A15 Mo3Re: calculated and measured properties

### Band gap
| source | value | notes |
|---|---|---|
| r2SCAN | 0.00 eV | calculated |
| PBE | 0.00 eV | calculated |
| rSCAN | 0.00 eV | calculated |
| PBEsol | 0.00 eV | calculated |
| RPBE | 0.00 eV | calculated |
| expt. | 0 eV | A15, a metal, no gap |

### Lattice constant a
| source | value | notes |
|---|---|---|
| PBEsol | 4.966 Å | calculated |
| expt. | 5.018 Å | β-W type, at 22.3 at.% Re |

### Superconducting temperature
| source | value | notes |
|---|---|---|
| isotropic Eliashberg theory in PBEsol | 7.7 K | calculated |
| anisotropic Eliashberg theory in PBEsol | 7.8 K | calculated |
| expt. | 15 K | A15 |